Calculated properties

At the M06-SX level, Br6 Cd1 Li2 Sn1 (R3) shows a calculated energy band gap of 3.66 eV.

According to r2SCAN, Co1 Li2 O2 S2 Sr2 (I4/mmm) (under uniaxial strain of +1.5% in the [001] direction) has a calculated energy band gap of 0.00 eV.

According to r2SCANh, Be3 Cd3 Se4 Te2 (P3m1) has a calculated energy band gap of 1.36 eV.

According to GW (G₀W₀@r2SCAN), Ag1 Cd2 Ga1 Te4 (I-42m) has a calculated energy band gap of 1.45 eV.

According to r2SCAN, In2 Li1 Sb1 Te2 (I-4m2) ((110) biaxial strain, ε = +1.5%) has a calculated energy band gap of 0.71 eV.

According to HSE06, Cu6 N1 Zn2 (Fm-3m) has a calculated energy band gap of 0.00 eV.

At the HSE06 level, Al1 Ga1 K2 O4 (P2/m) shows a calculated energy band gap of 5.54 eV.

According to HSE06, I2 Mg2 S3 Sb2 Se1 (Cm) has a calculated energy band gap of 1.92 eV.

According to HSE06, Al2InP3 (P6322) (-3.6% biaxial strain in the (10-10) plane, other dimensions held) has a calculated energy band gap of 0.00 eV.

According to HISS+SOC, Al5 Co1 Ni1 (Cm) has a calculated energy band gap of 0.00 eV.

According to HSE06, HgZn3Se2Te2 (R3m) (+2% uniaxial strain along [1-100], other dimensions held) has a calculated energy band gap of 0.43 eV.

At the HSE06 level, Mg6 Nb1 Pb3 V2 (C2/m) shows a calculated energy band gap of 0.00 eV.

At the HSE06 level, Al4 N3 P1 (I-42m) shows a calculated energy band gap of 1.91 eV.

At the SCAN level, vacancy-ordered double perovskite Cs2SnBr6 (Fm-3m) shows a calculated energy band gap of 1.77 eV.

According to r2SCAN+rVV10, Ca1 S3 Sn2 Sr1 Te1 (Pm) has a calculated energy band gap of 1.20 eV.

According to HISS, Al2 La2 Y1 (Cmmm) has a calculated energy band gap of 0.00 eV.

According to r2SCAN+D4, Cd1 O2 Sr1 (P3121) has a calculated energy band gap of 1.95 eV.

At the HISS level, At1 Li1 (F-43m) shows a calculated energy band gap of 4.39 eV.

At the HSE06 level, Ag1 K1 Te1 (P63/mmc) shows a calculated energy band gap of 1.42 eV.

At the PBEsol level, Cs4 Li2 Na2 Se3 Te1 (Fmm2) (P = 4.5 GPa) shows a calculated energy band gap of 2.09 eV.

At the HSE06 level, anticotunnite Li2O ((001) in-plane biaxial strain of +2.4%, no out-of-plane cell relaxation) shows a calculated energy band gap of 7.11 eV. As measured, unstrained Li2O (Fm-3m) has a band gap of 8.0 eV (single crystal).

At the DSH+SOC level, La1 Lu1 O6 Y2 (P3m1) ((0001) in-plane biaxial strain of -1.5%, no out-of-plane cell relaxation) shows a calculated energy band gap of 6.69 eV.

According to HSE06, O3 Sr1 Zr1 (R-3c) has a calculated energy band gap of 5.27 eV.

At the r2SCAN level, CdMg2O3 (P3m1) shows a calculated energy band gap of 1.52 eV.

At the HISS level, P1 Sn1 (Cm) (remark: doubtful) shows a calculated energy band gap of 0.55 eV.

At the HSE06 level, Zr2CO (R3m) (on the lattice of Ti2CO) shows a calculated energy band gap of 0.00 eV.

According to MS-B86bl, C1 Ge6 Si1 (R3m) (uniaxially strained by +1% along [0001], zero transverse strain) has a calculated energy band gap of 0.00 eV.

According to DD-RSH-CAM, Al2 Ga3 P5 (Imm2) (lattice fixed to that of Ga3Al2As5) has a calculated energy band gap of 2.27 eV.

At the r2SCAN+SOC level, Hf1 N6 Nb1 Ti4 (P4/mmm) shows a calculated energy band gap of 0.00 eV.

At the PBEsol level, Al3 As4 Ga1 (P2/m) shows a calculated energy band gap of 0.00 eV. When Ga0.25Al0.75As (alloy, F-43m) is measured, the band gap is 2.0 eV (300 K, indirect, Schottky barrier photoresponse).

At the HSE06 level, HfMoGe (Pnma) (+4.5% biaxial strain in the (100) plane, other dimensions held) shows a calculated energy band gap of 0.00 eV.

At the r2SCAN+D3(BJ)-ATM level, KNa2ZnH5 (Immm) (-1.5% biaxial strain in the (001) plane, other dimensions held) shows a calculated energy band gap of 1.31 eV.